Simulation summary

Compound & Symmetry & Case & Method & Remark & Result \\
\hline
orthorhombic RuAgPtNiAl$_{4}$ & Pmmm, No. 47 & - & PET-OMat-S (machine-learned potential) & - & lowest optical phonon at the zone centre (negative if imaginary) 79.83 cm⁻¹ \\
hexagonal CaMgOS & P6$_{3}$mc, No. 186 & - & MACE-MPA-0 (machine-learned potential) & - & lowest optical phonon at the zone centre (negative if imaginary) 98.00 cm⁻¹ \\
monoclinic Ta$_{2}$IrAl$_{5}$ intermetallic & C2/m, No. 12 & - & PET-OMat-S (machine-learned potential) & - & lowest optical phonon at the zone centre (negative if imaginary) -60.15 cm⁻¹ \\
BNH2 & P43212 & at 2 GPa & r2SCAN+D3(BJ) & - & lowest optical phonon at the zone centre (negative if imaginary) 67.51 cm⁻¹ \\
tin selenide SnSe & - & free-standing 2D crystal, +3% biaxial strain in its plane & DFT-PBEsol & - & lowest optical phonon at the zone centre (negative if imaginary) 40.43 cm⁻¹ \\
orthorhombic MnCo$_{3}$Ni$_{2}$ intermetallic & Amm2, No. 38 & - & PET-OMat-S (machine-learned potential) & - & lowest optical phonon at the zone centre (negative if imaginary) 130.3 cm⁻¹ \\
rhombohedral CaZn$_{3}$Se$_{3}$Te & R3m, No. 160 & - & DFT-PBEsol & - & lowest optical phonon at the zone centre (negative if imaginary) 12.18 cm⁻¹ \\
LaIrSbO6 & P312 & - & MACE-MPA-0 (machine-learned potential) & - & lowest optical phonon at the zone centre (negative if imaginary) 106.3 cm⁻¹ \\
tetragonal plutonium antimonide PuSb & P4/mmm, No. 123 & - & DFT-r2SCAN & doubtful & lowest optical phonon at the zone centre (negative if imaginary) 95.88 cm⁻¹ \\
tetragonal scandium indium aluminum nitride Sc$_{4}$In$_{2}$AlN$_{7}$ & I4mm, No. 107 & - & MACE-MPA-0 (machine-learned potential) & - & lowest optical phonon at the zone centre (negative if imaginary) -198.7 cm⁻¹ \\
tetragonal VW$_{7}$ intermetallic & P4/mmm, No. 123 & - & DFT-HSE06 & - & lowest optical phonon at the zone centre (negative if imaginary) 130.6 cm⁻¹ \\
rhombohedral Ca$_{2}$AuO$_{2}$I & R$\bar{3}$m, No. 166 & - & DFT-PBEsol & - & lowest optical phonon at the zone centre (negative if imaginary) 57.19 cm⁻¹; mean electronic relative permittivity 4.779; long-wavelength refractive index (mean over directions) 2.186; birefringence (extraordinary less ordinary index) -0.023 \\
orthorhombic CoNi$_{4}$Fe$_{3}$ intermetallic & Cmm2, No. 35 & - & PET-OMat-S (machine-learned potential) & - & lowest optical phonon at the zone centre (negative if imaginary) 117.4 cm⁻¹ \\
In2SbSe & R-3m & - & PET-OMat-S (machine-learned potential) & - & lowest optical phonon at the zone centre (negative if imaginary) 60.05 cm⁻¹ \\
triclinic MnC₁₈N₅H₁₆O₄ & P1̄ & +4.5% uniaxial strain along [001] & r2SCAN+rVV10 & - & lowest optical phonon at the zone centre (negative if imaginary) 40.23 cm⁻¹ \\
TaTiCo4Mo2 & P-4m2 & - & PET-OMat-S (machine-learned potential) & - & lowest optical phonon at the zone centre (negative if imaginary) 66.87 cm⁻¹ \\